a-Si₃N₄ with 4.3 NH₂/nm² and 4.3 NH/nm², reaction N-H* + Hf(OiPr)4 → N-Hf(OiPr)3* + iPrOH (Hf(OiPr)4 = tetraisopropoxohafnium), 2.33 nm² periodic slab model by rev-vdW-DF2//r²SCAN+rVV10 (remark: not checked against measurements; its edge-sharing tetrahedra may be unusually reactive; one patch of a glass that a learned potential made; the slab has a lower form) → ΔE_rxn (separated reactants → adsorbed products) -0.95 eV, overall energy change of reaction from isolated reactants to isolated products -0.42 eV, byproduct desorption energy, E_des 0.52 eV